Q: What does MS2 give for TaPt [P4/mmm]?
A: The near-Fermi-level density of states (DOS, window half-width ≈ 0.2 eV) is 0.553 states/eV per atom and the mean Fermi speed is 6.232 10⁵ m/s.

Q: What does Stillinger-Weber (force field) give for Cd4HgSeTe4 [R3m, No. 160]?
A: The wavenumber of the lowest-lying optical phonon at the Brillouin zone centre (negative if imaginary) is 27.66 cm^-1.

Task: estimate the HSEsol+SOC result for CuAl [P4mm, No. 99].
Answer: near-Fermi-level density of states (DOS, window half-width ≈ 0.2 eV) 0.263 states/eV per atom

Task: estimate the r2SCAN result for Zr3N2 [R-3m, No. 166] (uniaxial strain ∥ [1-100]: +2.4%).
Answer: cell volume per atom 14.8 Å³ per atom

Q: What does AM05 give for BaMgGa3 [I-4m2, No. 119]?
A: The cell volume per atom is 23.1 Å³ per atom.

Q: What does r2SCAN give for C40 VSi2 [P6222] (+2% biaxial strain in the (11-20) plane, other dimensions held)?
A: The average nearest-neighbor distance ⟨d_NN⟩ is 2.513 Å, the smallest first-neighbour distance of silicon is 2.503 Å and the maximum first-shell bond length around silicon is 2.709 Å.

Q: What does BLYP give for LaNiBN [P4/nmm, No. 129]?
A: The near-Fermi-level density of states (DOS, window half-width ≈ 0.2 eV) is 0.477 states/eV per atom.

Q: What does vdW-DF3-opt1 give for Cs3Au2Cl [Immm, No. 71]?
A: The formation energy from the elements is -0.89 eV per atom.

Task: estimate the HSE06 result for TaNi [P4/nmm, No. 129] (under biaxial strain of +1.5% in the (001) plane).
Answer: near-Fermi-level density of states (DOS, window half-width ≈ 0.2 eV) 0.412 states/eV per atom, mean Fermi speed 5.578 10⁵ m/s, energy relative to the unstrained structure 6.997 meV per atom and mean in-plane normal stress in the tension-positive convention 5.175 GPa

Q: What does HSE06 give for Sn2GaO [R3m]?
A: The wavenumber of the lowest-lying optical phonon at the Brillouin zone centre (negative if imaginary) is 29.10 cm^-1.

Task: estimate the mTASK result for ScSb3Se2Te4 [Pm] (remark: doubtful).
Answer: electron effective mass m* 0.28 m0

Q: What does PBEsol give for InBF4 [I-42m]?
A: The wavenumber of the lowest-lying optical phonon at the Brillouin zone centre (negative if imaginary) is 30.63 cm^-1.

Task: estimate the PBEsol result for MnSiO3 [R-3] (+1.6% biaxial strain in the (0001) plane).
Answer: wavenumber of the lowest-lying optical phonon at the Brillouin zone centre (negative if imaginary) 162.5 cm^-1

Task: estimate the AM05 result for TaNbGe2Si2 [C2/m, No. 12] (remark: doubtful: it includes the strain energy of another functional's geometry).
Answer: formation energy from the elements -0.44 eV per atom

Q: What does HISS give for Ti2WNbC4 [P4mm]?
A: The cell volume per atom is 10.2 Å³ per atom.

Task: estimate the r2SCAN result for CsRbAgSb [Ama2, No. 40] (under biaxial strain of +1.5% in the (001) plane).
Answer: a-axis lattice constant 6.822 Å, lattice constant b 8.613 Å, c-axis length 11.27 Å, volumetric mass density 4.492 g/cc, average nearest-neighbor distance ⟨d_NN⟩ 3.246 Å and smallest first-neighbour distance of silver 2.708 Å